DFT results

[HSE] La2ScAlO6 (P2_1/c), V(O), site 4e at 0.19 0.01 0.26: trap level E_t − E_v (+/2+) = 3.24 eV, trap depth E_c − E_t (+/2+) = 2.66 eV, trap level E_t − E_v (0/+) = 4.07 eV, trap depth E_c − E_t (0/+) = 1.83 eV, trap level E_t − E_v (−/0) = 5.64 eV, trap depth E_c − E_t (−/0) = 0.27 eV
[r²SCAN] CuPtF6 (P-1), (01-1) surface plane, half a plane of F termination above half a plane of F and 2 F, from the bulk band edges: VBM depth below vacuum = 8.15 eV
[r2SCAN+rVV10 with HSE06 band edges] SbSe2 (C2/m), Br on Se's site, site 4i at 0.35 0 0.4, in the growth that favours it most (remark: further charges may be stable): formation energy ΔE_f with the Fermi level at the center of the bandgap = 0.88 eV
[r²SCAN] Sc2Pt2In (P4/mbm), (201) surface plane, Pt termination above Sc: displacement of surface platinum atoms away from the middle of the slab = -0.26 angstrom
[PBE0] ordered Hf0.5Zr0.5O2 (Pc), W(Hf)–V(O) complex, an ordered alloy (remark: some electrons of W_Hf–v_O(-3) may be the host's own): trap level E_t − E_v (3−/2−) = 5.33 eV
[r²SCAN] RhBi2 (P2_1/c), (100) surface plane, Bi termination above Rh: specific surface energy = 0.75 J/m^2
[r²SCAN] austenitic Ni2MnGa, (100) surface plane, MnGa termination above 2 Ni and, on the other side, 2 Ni termination above MnGa: mean E_surf = 2.12 J/m^2, average of the principal surface stresses (mean of both faces, tension positive) = 3.1 N/m
[r²SCAN] AgInP2O7 (P21/c), (001) surface, ending in half a plane of In over Ag, O, 2 O, 2 O, O, O, P, P, P, P, O, O, 2 O, 2 O, O, Ag, 2 In and Ag: displacement of surface indium atoms away from the middle of the slab = -1.42 angstrom
[r²SCAN] Sr-åkermanite (strontium magnesium disilicate), neutral V(Sr), Sr-rich: net magnetic moment change Δμ = 0.0 Bohr magnetons
[HSE] columbite-type magnesium niobate, V(O), site 8d at 0.08 0.12 0.59 (remark: further charges may be stable): ZPL energy for hole capture by the +1 charge state = 3.66 eV, relaxation energy for hole capture in charge state +1 = 1.23 eV, average phonon energy for hole capture in charge state +1 = 78 meV, lower bound on the HR factor for hole capture at charge +1 = 15.8, classical barrier ΔE_b for non-radiative hole capture in the +1 charge state = 1.21 eV, luminescence band maximum for radiative capture of a hole by the defect with charge +1 = 2.43 eV
[r2SCAN+rVV10] FrAl(NH2)4 (P4/n): hull distance = 0.0 meV/atom, crystal density = 3.53 g/cm³, ΔH_f (incl. SOC) = -0.595 eV per atom
[r2SCAN with HSE06 band edges] RbGaCr2O8 (C2/m), interstitial Ga: unpaired electron count at charge +3 = 0.00, unpaired electron count at charge +2 = 1, unpaired electron count at charge +1 = 0.00, unpaired electron count at charge 0 = 1
[r²SCAN] Ca2Pd2In (C2/c), (110) surface plane, half a plane of Ca termination above Pd: specific surface energy = 0.92 J/m^2
[r²SCAN] CeNiGa6 (P4/mmm), (001) surface, ending in half a plane of Ce over Ga: specific surface energy = 1.14 J/m^2
[r²SCAN] Cr3GeC (Cmcm), (001) surface plane, Cr termination above C: E_vac − E_F = 4.44 eV
[r²SCAN] CuAl0.125Ga0.875Se2 (I-42d), random solid solution: mean Al–Se NN distance = 2.41 angstrom, mean Ga–Se NN distance = 2.43 angstrom